Computed values

HSE06-D3(BJ)//r²SCAN+rVV10 predicts that the etch step (*O)3HfF + HF(g) → (*O)2HfF2···*OH (HF adding across the Hf-O back bond; Hf in place of the reacting Si atom) on α-cristobalite SiO2(101) with 4.9 single silanols per nm² (1.63 nm² cell) has a calculated electronic band gap of the thin slab prior to the step, with surface states included of 7.66 eV, a highest occupied level of the slab relative to the vacuum level before reaction of -9.11 eV, a lowest unoccupied level of the slab relative to the vacuum level before reaction of -1.45 eV, a calculated E_gap (thin slab, incl. surface states, TS) of 7.70 eV and a calculated thin-slab band gap including surface states with the products adsorbed of 7.67 eV.
DD-r²SCAN gives H in an interstitial position complexed with a Si vacancy defect in zinc blende Si0.5Ge0.5 (ordered phase of the alloy, minimum-energy defect configuration at each q) (remark: the spin is unsure; not checked against measurements) a lowest principal value of the elastic dipole tensor for q = -1, E_F = E_VBM (positive = expansive) of -5.6 eV, a middle eigenvalue of the elastic dipole tensor, charge state -1, E_F at the valence band maximum (positive for lattice expansion) of -5.6 eV and a largest eigenvalue of the defect force-dipole tensor at charge -1, with the Fermi level at the valence band edge (positive when the defect expands the lattice) of 1.6 eV.
PBEsol predicts that a vacancy complexed with a Cu substitutional in bcc tantalum (in the lowest-energy configuration along its migration path) (remark: this method missed its lab check) has a V_rel of -13.7 Å3.
RPBE//rev-vdW-DF2 predicts that the reaction W(Cp)* → W(cyclo[CCHCHCHCH])* + H* on W(110) has an E_a from the adsorbed reactant of 0.93 eV.